Calculated properties

When the L21 Cu₂ZrAl (1 1 0) surface is calculated with DFT (PBE), the surface energy γ is 1.71 J m⁻².

We ran DFT (r2SCAN) on the Ac₃Au₂Si₂ (1 0 0) surface [C2/m] and found that its surface energy γ is 0.54 J m⁻².

When the LuNiSi₃ (0 0 1) surface [Cmmm] (spin polarization neglected) is calculated with DFT (r2SCAN), the surface energy γ is 1.85 J m⁻².

We ran r2SCAN+rVV10 on the Y₂HgS₄ (0 0 1) surface [P1̄] and found that its surface energy γ is 0.17 J m⁻².

When the ScZrTe₄ (0 0 1) surface [P2/m] is calculated with DFT (PBE), the surface energy γ is 0.04 J m⁻².

When the SrCu₂Si₂ (1 0 3) surface [I4/mmm] is calculated with DFT (r2SCAN), the surface energy γ is 1.00 J m⁻².

We ran DFT (r2SCAN) on the BaAgBi (101̄2) surface [P6₃/mmc] and found that its surface energy γ is 0.56 J m⁻².

When the KNi₂As₂ (0 0 1) surface [I4/mmm] (alternative termination, non-spin-polarized) is calculated with DFT (r2SCAN), the surface energy γ is 0.58 J m⁻².

We ran r2SCAN+rVV10 on the Sc₃BTe (2 1 0) surface [Pm3̄m] and found that its surface energy γ is 1.34 J m⁻².

We ran DFT (r2SCAN) on the CsNb₂Se₄ (0 0 1) surface [Pmm2] (another termination) and found that its surface energy γ is 0.75 J m⁻².

We ran DFT (r2SCAN) on the Er₃Pt₂ (0 0 1) surface [I4/mcm] and found that its surface energy γ is 1.16 J m⁻².

When the (110) surface of LaAlGe [I41md] is calculated with DFT (r2SCAN), the surface energy γ is 1.02 J m⁻².

We ran r2SCAN+rVV10 on the (100) surface of NbOCl2 [C2/m] and found that its surface energy γ is 0.12 J m⁻².

We ran DFT (r2SCAN) on the LiPt (0001) surface [P6̄m2] and found that its surface energy γ is 1.24 J m⁻².

We ran DFT (r2SCAN) on the (0001) surface of Li2Lu2Cu2P3 [P-3m1] and found that its surface energy γ is 0.98 J m⁻².

We ran DFT (r2SCAN) on the Ba₂PdAu (2 1 1) surface [Fm3̄m] and found that its surface energy γ is 0.51 J m⁻².

We ran DFT (r2SCAN) on the Pt₅Ga (0001) surface [P6₃/mcm] and found that its surface energy γ is 1.50 J m⁻².

When the TlNi₂S₂ (0 0 1) surface [I4/mmm] (spin polarization neglected) is calculated with DFT (PBE), the surface energy γ is 0.13 J m⁻².

When the O3-NaCoO₂ (101̄4) surface [R3̄m] (spin polarization neglected) is calculated with DFT (r2SCAN), the surface energy γ is 1.13 J m⁻².

We ran DFT (PBE) on the ThSi2-type BaGe₂ (1 1 0) surface and found that its surface energy γ is 0.48 J m⁻².

When the L12 ScPt₃ (1 1 1) surface [Pm3̄m] is calculated with DFT (PBE), the surface energy γ is 1.77 J m⁻².

When the BaCo₂GeSi (0 0 1) surface [I4mm] (spin polarization neglected) is calculated with DFT (r2SCAN), the surface energy γ is 0.88 J m⁻².

When the Ba₂ScAgSi₂ (0 0 1) surface [P4̄m2] is calculated with r2SCAN+rVV10, the surface energy γ is 0.36 J m⁻².

When the (10-10) surface of Y2ThTe3 [P-6m2] is calculated with r2SCAN+rVV10, the surface energy γ is 0.86 J m⁻².

We ran r2SCAN+rVV10 on the Cs₃BN₂ (1 0 1) surface [I4/mmm] (remark: may be polar) and found that its surface energy γ is 0.31 J m⁻².

When the (101) surface of AcPd2In [Pnma] is calculated with DFT (r2SCAN), the surface energy γ is 0.89 J m⁻².

When the (0001) surface of Pa3O4N2Br [R-3m] (another cut) is calculated with DFT (PBE) (remark: may be polar), the surface energy γ is 0.74 J m⁻².

When the BaBi₃ (2 2 1) surface [Pm3̄m] is calculated with r2SCAN+rVV10, the surface energy γ is 0.50 J m⁻².

We ran DFT (r2SCAN) on the Ta₂B (0 0 1) surface [Cmcm] and found that its surface energy γ is 3.25 J m⁻².

We ran DFT (PBE) on the (001) surface of BaLu4Rh5 [P4/mmm] (another cut) and found that its surface energy γ is 1.12 J m⁻².

When the CuS (0001) surface [R3̄m] is calculated with DFT (r2SCAN), the surface energy γ is 0.29 J m⁻².

When the BiBr₃ (1 1 2̄) surface [C2/m] is calculated with optB86b-vdW, the surface energy γ is 0.23 J m⁻².